DFT results

Q: What does HSE06 give for saltonseaite (K3NaMnCl6) (R-3c, #167)?
A: The electronic dielectric constant is 2.54, the n is 1.59, the birefringence is 0.000, the below-bandgap Fresnel reflectance is 0.052 and the αel is 22.9 Å³ per formula unit.

Q: What does r²SCAN and r²SCAN+rVV10 give for orthorhombic Ba2ZnHfS5 (Cmc2_1, #36)?
A: The electronic dielectric constant is 5.70, the ε_ion is 15.0, the n is 2.39, the birefringence is 0.230, the below-bandgap Fresnel reflectance is 0.168 and the αel is 32.3 Å³ per formula unit.